Simulation summary

When Au<sub>4</sub>Ag intermetallic (space group I4/m, #87) is calculated with SevenNet-l3i5 (machine-learned potential), the elastic constant C<sub>44</sub> is 15.91 GPa, the Poisson's ratio ν<sub>H</sub> in the Hill approximation is 0.445, the aggregate compressional wave velocity V<sub>P</sub> is 2.966 km s⁻¹, the speed of sound (shear waves, polycrystal) is 0.932 km s⁻¹ and the θ<sub>D</sub> from elastic constants is 120.3 K.

We ran MACE-MPA-0+D3(BJ) (machine-learned potential) on Ga<sub>2</sub>SiSe (space group I-42d, #122) and found that its elastic constant C<sub>44</sub> is 28.25 GPa, its Poisson's ratio ν<sub>H</sub> in the Hill approximation is 0.328, its aggregate compressional wave velocity V<sub>P</sub> is 4.583 km s⁻¹, its speed of sound (shear waves, polycrystal) is 2.320 km s⁻¹ and its θ<sub>D</sub> from elastic constants is 273.3 K.